First-principles data

Crystal & Space group & Case & Method & Result \\
\hline
GaO & Imm2 & -1% uniaxial strain along [010] & DFT (r2SCAN) & longest O bond length in the first coordination shell 1.897 Å; average strain perpendicular to the loading direction 0.183 % \\
Ta2O5 (tantala) & Cmmm & (100) in-plane biaxial strain of +2.4% & hybrid DFT (HSE06) & longest O bond length in the first coordination shell 2.260 Å; out-of-plane strain ε⊥ for the (100) orientation -1.627 % \\